Computed values

r2SCAN predicts that B2 K3 Nb3 O12(10-11) surface (space group P-62m) (outermost layer a half layer of NbO, subsurface K) has an occupied surface-state level above the bulk VBM of 0.27 eV and a mean of the two principal surface stresses (tension positive) of 0.9 N/m. r²SCAN+rVV10 gives C<sub>16</sub>H<sub>16</sub>I<sub>2</sub>O<sub>14</sub>Zn<sub>2</sub>(10-1) surface (space group C2) (outermost layer O (out of HO), subsurface O (out of HO), 2 H, C (out of COI), OI (out of COI), H (out of HO), H (out of HO) and CH) an occupied surface-state level above the bulk VBM of 0.53 eV and a mean of the two principal surface stresses (tension positive) of -0.3 N/m.